Simulation summary

Compound & Symmetry & Case & Method & Remark & Result & measured \\
\hline
Sr2V2O7 (strontium pyrovanadate) & C2/m, No. 12 & - & HSE06+BSE & - & electron–hole binding energy of the lowest direct excitonic state 2.525 eV; EX (lowest bright state) 3.124 eV; RI at 589 nm (incl. excitons) 1.903 & - \\
NaSrGeNbO6 & F-43m & on the lattice of NaSrSnNbO6 & HSE06+BSE & - & electron–hole binding energy of the lowest direct excitonic state 0.572 eV; RI at 589 nm (incl. excitons) 2.256 & - \\
CaSiF6 (calcium hexafluorosilicate) & R-3, No. 148 & uniaxial [0001] strain of -2% & HSE06+BSE & - & electron–hole binding energy of the lowest direct excitonic state 2.209 eV; reflectance R at λ = 589 nm 2.951 %; index of refraction at 589 nm 1.415; index of refraction at 193 nm 1.579; absorption index k at 193 nm 0.000 & - \\
RbSbF4 & C2, No. 5 & - & HSE06+BSE & - & electron–hole binding energy of the lowest direct excitonic state 1.731 eV; EX (lowest bright state) 4.019 eV; RI at 589 nm (incl. excitons) 1.714 & - \\
CSe2 & P42/mnm & - & HSE06+BSE & - & electron–hole binding energy of the lowest direct excitonic state 2.143 eV & - \\
ilmenite-type CuVO3 & R-3 & - & HSE06+BSE & - & electron–hole binding energy of the lowest direct excitonic state 0.153 eV; EX (lowest bright state) 1.635 eV; E_onset (α = 10 μm⁻¹) 1.533 eV & - \\
Cs3ScF6 (cesium hexafluoroscandate) & Fm-3m, No. 225 & - & HSE06+BSE & - & electron–hole binding energy of the lowest direct excitonic state 2.320 eV; EX (lowest bright state) 6.214 eV; E_onset (α = 10 μm⁻¹) 6.665 eV; reflectance R at λ = 589 nm 4.746 %; index of refraction at 589 nm 1.557 & - \\
CrBO4 & I-4, No. 82 & - & HSE06+BSE & - & electron–hole binding energy of the lowest direct excitonic state 2.036 eV; EX (lowest bright state) 1.960 eV; E_onset (α = 10 μm⁻¹) 2.097 eV & - \\
RbScGaF7 & Amm2, No. 38 & uniaxial [001] strain of +2.4% & HSE06+BSE & - & electron–hole binding energy of the lowest direct excitonic state 1.480 eV; EX (lowest bright state) 5.569 eV; RI at 589 nm (incl. excitons) 1.592 & - \\
C6H5N3OS & P21, No. 4 & at 6 GPa & HSE06+BSE & - & electron–hole binding energy of the lowest direct excitonic state 1.732 eV; EX (lowest bright state) 2.554 eV & - \\
CaO6Br2 & C2/c, No. 15 & - & HSE06+BSE & - & electron–hole binding energy of the lowest direct excitonic state 1.449 eV; EX (lowest bright state) 4.167 eV; RI at 589 nm (incl. excitons) 1.933 & - \\
Sr2YTaO6 (strontium yttrium tantalate) & P21/c, No. 14 & at 4 GPa & HSE06+BSE & - & electron–hole binding energy of the lowest direct excitonic state 0.745 eV; EX (lowest bright state) 5.029 eV; RI at 589 nm (incl. excitons) 2.113 & - \\
Pb2H7NS & Cc, No. 9 & - & G0W0+BSE & - & electron–hole binding energy of the lowest direct excitonic state 0.377 eV; EX (lowest bright state) 2.717 eV; RI at 589 nm (incl. excitons) 2.832 & - \\
SiH4 (silane) & I-43m, No. 217 & - & HSE06+BSE & - & electron–hole binding energy of the lowest direct excitonic state 1.995 eV; EX (lowest bright state) 6.359 eV; E_onset (α = 10 μm⁻¹) 6.093 eV; reflectance R at λ = 589 nm 7.058 %; index of refraction at 589 nm 1.724 & - \\
M'-yttrium tantalate & - & under +1.2% shear between [100] and [010] & HSE06+BSE & - & electron–hole binding energy of the lowest direct excitonic state 1.113 eV; EX (lowest bright state) 5.499 eV; RI at 589 nm (incl. excitons) 2.183 & - \\
Mg2TeSO8 & P-4m2, No. 115 & - & HSE06+BSE & - & electron–hole binding energy of the lowest direct excitonic state 3.563 eV; EX (lowest bright state) 2.833 eV & - \\
HfS2O6 & P-3m1 & - & HSE06+BSE & - & electron–hole binding energy of the lowest direct excitonic state 1.142 eV; EX (lowest bright state) 4.759 eV; E_onset (α = 10 μm⁻¹) 4.661 eV; reflectance R at λ = 589 nm 9.722 %; index of refraction at 589 nm 1.906 & - \\
CsInMo2O8 & P-3m1, No. 164 & - & HSE06+BSE & - & electron–hole binding energy of the lowest direct excitonic state 2.506 eV; EX (lowest bright state) 3.974 eV; RI at 589 nm (incl. excitons) 1.789 & - \\
CS2 (carbon disulfide) & R-3m, No. 166 & - & HSE06+BSE & - & electron–hole binding energy of the lowest direct excitonic state 3.069 eV; EX (lowest bright state) 3.295 eV & - \\
KMg2F5 & Immm, No. 71 & in the unit cell of KCd2F5 & HSE06+BSE & - & electron–hole binding energy of the lowest direct excitonic state 1.754 eV; EX (lowest bright state) 5.696 eV; RI at 589 nm (incl. excitons) 1.429 & - \\
Ba2ZrTiO6 & P4/mmm, No. 123 & - & G0W0+BSE & - & electron–hole binding energy of the lowest direct excitonic state 0.466 eV; EX (lowest bright state) 3.142 eV; reflectance R at λ = 589 nm 16.33 %; index of refraction at 589 nm 2.356 & - \\
ZrO2 (zirconia) & I41/amd, No. 141 & in the unit cell of PbO2 & HSE06+BSE & - & electron–hole binding energy of the lowest direct excitonic state 0.650 eV; EX (lowest bright state) 4.623 eV; RI at 589 nm (incl. excitons) 2.124 & unstrained ZrO2 (phase not stated): refractive index 2.19 (average index) \\
ScSnBr5 & Immm & - & HSE06+BSE & - & electron–hole binding energy of the lowest direct excitonic state 0.474 eV; RI at 589 nm (incl. excitons) 2.645 & - \\
Mg2C3 (magnesium sesquicarbide) & Pnnm, No. 58 & (001) in-plane biaxial strain of +1% & HSE06+BSE & - & electron–hole binding energy of the lowest direct excitonic state 0.655 eV; RI at 589 nm (incl. excitons) 2.612 & - \\
LiAlO2 (lithium aluminate) & P63/mmc, No. 194 & at 4 GPa & HSE06+BSE & - & electron–hole binding energy of the lowest direct excitonic state 0.618 eV; EX (lowest bright state) 5.237 eV; RI at 589 nm (incl. excitons) 1.775 & LiAlO2 (phase not stated) at ambient pressure: refractive index 1.6038 (at 589 nm, least principal value) \\
BiY2FeO6 & R3, No. 146 & - & G0W0+BSE & not the ground state & electron–hole binding energy of the lowest direct excitonic state 0.561 eV; EX (lowest bright state) 3.680 eV; RI at 589 nm (incl. excitons) 2.218 & - \\
C3H9ClSi & P21/m & +3% biaxial strain in the (100) plane & HSE06+BSE & - & electron–hole binding energy of the lowest direct excitonic state 1.630 eV; EX (lowest bright state) 5.902 eV; RI at 589 nm (incl. excitons) 1.674 & - \\
Mg2PbCl6 & P-31m & - & HSE06+BSE & - & electron–hole binding energy of the lowest direct excitonic state 0.877 eV; EX (lowest bright state) 4.384 eV; RI at 589 nm (incl. excitons) 2.137 & - \\
ordered Ba0.5Sr0.5O2 & C2/m, No. 12 & at 8 GPa & G0W0+BSE & - & electron–hole binding energy of the lowest direct excitonic state 1.503 eV; reflectance R at λ = 589 nm 8.939 %; index of refraction at 589 nm 1.853 & - \\
BaAgSbO4 & P-42c, No. 112 & - & HSE06+BSE & - & electron–hole binding energy of the lowest direct excitonic state 0.836 eV; EX (lowest bright state) 2.242 eV; E_onset (α = 10 μm⁻¹) 2.241 eV & - \\
Al4SiO8 & C2/m, No. 12 & (001) in-plane biaxial strain of -2.4% & HSE06+BSE & - & electron–hole binding energy of the lowest direct excitonic state 0.679 eV; RI at 589 nm (incl. excitons) 1.732 & unstrained Al4SiO8 (2:1 mullite, Pbam): refractive index 1.66 (approximate average index) \\
β-acetonitrile (C2H3N) & - & at 1 GPa & G0W0+BSE & - & electron–hole binding energy of the lowest direct excitonic state 3.472 eV; EX (lowest bright state) 7.121 eV; RI at 589 nm (incl. excitons) 1.576 & - \\